Simulation summary

gaseous Cr(C6H6)(CO)2, name: (benzene)dicarbonylchromium
functional: ωB97M-V//ωB97X-D3(BJ)
Cr 3d character of the added electron's orbital in the geometry-optimised anion: 56 %
C 2p character of the added electron's orbital in the geometry-optimised anion: 25 %
O 2p character of the added electron's orbital in the geometry-optimised anion: 15 %
excess-electron orbital RMS radius (optimised anion): 1.7 Å